crystal, space group, functional, energy above hull [meV/atom], cohesive energy [eV/atom], density [g/cm³], formation energy with spin-orbit coupling [eV/atom]
Ba₃Pa₂As₂O₅, "I4/mmm, No. 139", r²SCAN, 42, 6.09, 6.72, -2.871